First-principles data

[DFT (r2SCAN)] PtZnGa (P42/mmc): average volume per atom = 17 Å³/atom
[DFT (r2SCAN)] Ta4N5 (#87), S(i): interstitial sulfur binding energy = -3.94 eV, relaxation volume of one S interstitial = 9.2 Å³, net cell magnetic moment change ΔM for one added S atom = 0.00 Bohr magnetons
[an optimally tuned hybrid (PBE-based)] Ag2In2Se3S (C2): tuned percentage of short-range HF exchange = 30.0 %, Wannier spread Ω of the orbital used for tuning = 2.53 Å²
[DFT (r2SCAN)] Ag2CdZn3Ga2S8 (#1): average volume per atom = 21 Å³/atom
[DFT (r2SCAN)] MnInSi (I4/mmm): formation energy of the most stable exchange antisite pair = 1.05 eV
[DFT (r2SCAN)] CuZn3O(PO4)2 (C2/m): E_form = -1.9 eV/atom
[DFT (r2SCAN)] LiBa4Sb3O12 (#229): calculated energy band gap = 2.5 eV
[DFT (r2SCAN)] Hf3Ge (P42/n), (130) surface: surface energy per unit area = 2.0 J m⁻²
[r2SCAN+D4] Ta3Te2 (#139): average surface energy of the equilibrium crystal shape = 0.43 J m⁻², proportion of the equilibrium particle surface occupied by the dominant facet type = 70 %, particle flatness (Wulff model) = 5.09, elongation of the equilibrium crystal habit = 1, sphericity Ψ of the equilibrium particle shape = 0.62, formation energy of a 5 nm nanoparticle = -0.172 eV/atom
[DFT (r2SCAN)] CdBeSe2 (#33), (210)-oriented surface: surface energy per unit area = 0.4 J m⁻²
[DFT (r2SCAN)] Li6Nb2O7 (#2): B_0 = 103 GPa
[DFT (r2SCAN)] In7AlSb8 (#216): G = 24 GPa, modulus of elasticity = 60 GPa
[the study of adsorption in BEEF-vdW (on RPBE's structures)] TaNb6Al (#200), (100)-oriented surface: BEEF-vdW uncertainty in the adsorption energy of CO = 0.22 eV
[DFT (r2SCAN)] SrSn3Se4 (Pm), (11-1) surface: surface energy per unit area = 0.3 J m⁻²
[DFT (r2SCAN)] ScMg2Au3 (P-3m1): B_0 = 100 GPa
[the study of a defect (r2SCAN+rVV10, along one configuration coordinate)] W3MoSe8 (#187), Ta(W): width of the acceptor-related luminescence band at room temperature = 0.05 eV